{"compound": "ordered Cs₀.₂₅Rb₀.₂₅K₀.₅Cl", "space_group": "P2/m", "system": "neutral K vacancy (V_K) (site 2 of 2), 32-atom cell, from the pure elements", "method": "r²SCAN+D3(BJ)-ATM", "ΔEf [eV]": 6.0}
{"compound": "Ti₂NbRu₆Al₃", "space_group": "P3̄m1", "system": "neutral antisite Al on the Ru sublattice (Al_Ru) (next to 4 Al, 1 Nb and 3 Ti), 36-atom cell, from the pure elements", "method": "r²SCAN", "ΔEf [eV]": 0.1}
{"compound": "La₁₂Y₃Sc", "space_group": "P4/mmm", "system": "neutral Y vacancy (V_Y) (site 2 of 2), 32-atom cell, from the pure elements", "method": "SG4", "remark": "doubtful: it includes the strain energy of another functional's geometry", "ΔEf [eV]": 1.8}
{"compound": "InSn3Se4", "space_group": "P4/mmm", "system": "neutral Se vacancy (next to 6 Sn), 32-atom cell, from the pure elements", "method": "r²SCAN+SOC", "remark": "doubtful: it includes the strain energy of another functional's geometry", "ΔEf [eV]": 2.1}
{"compound": "Sr₂TlSbO₆", "space_group": "R3̄", "system": "neutral O vacancy (V_O), 30-atom cell, from the pure elements", "method": "GGA-PBEsol", "ΔEf [eV]": 2.5}
{"compound": "CsRbTe₃", "space_group": "Cc", "system": "neutral Rb self-interstitial (Rbᵢ), 30-atom cell, from the pure elements", "method": "LDA", "remark": "doubtful: it includes the strain energy of another functional's geometry", "ΔEf [eV]": -0.4}
{"compound": "Ba2ZnReO6", "space_group": "Fm-3m", "system": "neutral Ba vacancy, 40-atom cell, from the pure elements", "method": "GGA-PBEsol", "remark": "doubtful", "ΔEf [eV]": 4.5}
{"compound": "Pd₁₅AuIn₄", "space_group": "P4/mmm", "system": "neutral antisite Au on the Pd sublattice (Au_Pd) (site 1 of 6), 40-atom cell, from the pure elements", "method": "r²SCAN", "remark": "doubtful", "ΔEf [eV]": -0.2}
{"compound": "In₂AlAsSb₂", "space_group": "P3m1", "system": "neutral antisite Al on the Sb sublattice (Al_Sb) (site 3 of 4), 36-atom cell, from the pure elements", "method": "HSE", "remark": "doubtful: it includes the strain energy of another functional's geometry", "ΔEf [eV]": 2.7}
{"compound": "Lu₂Ir₂O₇ pyrochlore", "system": "neutral antisite Lu on the Ir sublattice (Lu_Ir), 44-atom cell, from the pure elements", "method": "MACE-MPA-0 (machine-learned potential)", "ΔEf [eV]": -7.1}
{"compound": "Co2PdAl3", "space_group": "P4/mmm", "system": "neutral Co vacancy, 24-atom cell, from the pure elements", "method": "SCAN", "remark": "doubtful: it includes the strain energy of another functional's geometry", "ΔEf [eV]": 1.7}
{"compound": "Ti4GaC2", "space_group": "Cmcm", "system": "neutral Ti vacancy (14-fold site), 42-atom cell, from the pure elements", "method": "r²SCAN+SOC", "ΔEf [eV]": 3.9}
{"compound": "K₂SnSe₃", "space_group": "P1̄", "system": "neutral Se self-interstitial (Seᵢ), 36-atom cell, from the pure elements", "method": "r²SCAN+rVV10", "remark": "doubtful: it includes the strain energy of another functional's geometry", "ΔEf [eV]": 0.5}
{"compound": "ordered GaP₀.₅As₀.₅", "space_group": "P2₁/m", "system": "neutral P vacancy (V_P), 32-atom cell, from the pure elements", "method": "r²SCAN", "ΔEf [eV]": 2.5}
{"compound": "TiNbCAs", "space_group": "P-3m1", "system": "neutral C-on-As antisite, 32-atom cell, from the pure elements", "method": "GGA-PBEsol", "ΔEf [eV]": 2.7}
{"compound": "LiTl₂FeF₆", "space_group": "Fm3̄m", "system": "neutral F vacancy (V_F), 40-atom cell, from the pure elements", "method": "r²SCAN+rVV10", "remark": "doubtful: the run may have ended in a false, metastable or unconverged electronic or spin state", "ΔEf [eV]": 4.4}
{"compound": "Cd2Hg3Zn2Te7", "space_group": "Cm", "system": "neutral Te vacancy (site 2 of 7), 42-atom cell, from the pure elements", "method": "vdW-DF3-opt1", "remark": "doubtful: it includes the strain energy of another functional's geometry", "ΔEf [eV]": 1.4}
{"compound": "ordered Sn₀.₁₂₅Si₀.₃₇₅Ge₀.₅", "space_group": "Pm", "system": "neutral Sn vacancy (V_Sn) (site 2 of 2), 32-atom cell, from the pure elements", "method": "r²SCAN", "remark": "doubtful", "ΔEf [eV]": 2.1}
{"compound": "BaLaNO", "space_group": "Pmc21", "system": "neutral N vacancy, 32-atom cell, from the pure elements", "method": "r²SCAN", "ΔEf [eV]": 2.8}
{"compound": "YScN₂", "space_group": "R3m", "system": "neutral N self-interstitial (Nᵢ), 48-atom cell, from the pure elements", "method": "LDA", "remark": "doubtful: it includes the strain energy of another functional's geometry", "ΔEf [eV]": 1.5}
{"compound": "Sc2Te3", "space_group": "P-1", "system": "neutral Te vacancy (5-fold site), 30-atom cell, Te-rich", "method": "PET-OMat-S (machine-learned potential)", "ΔEf [eV]": 3.1}
{"compound": "GeSi2C2Sn", "space_group": "P63mc", "system": "neutral Ge vacancy, 36-atom cell, from the pure elements", "method": "PET-OMAD-S (machine-learned potential)", "ΔEf [eV]": 0.5}
{"compound": "Cu₆BiO₈", "space_group": "Fm3̄m", "system": "neutral Cu self-interstitial (Cuᵢ), 30-atom cell, from the pure elements", "method": "LDA", "remark": "doubtful: it includes the strain energy of another functional's geometry", "ΔEf [eV]": 1.8}
{"compound": "NbMn₈Ru₃", "space_group": "P3m1", "system": "neutral Ru vacancy (V_Ru) (next to 12 Mn, 3 Nb and 1 Ru), 36-atom cell, from the pure elements", "method": "GGA-PBEsol", "ΔEf [eV]": 3.7}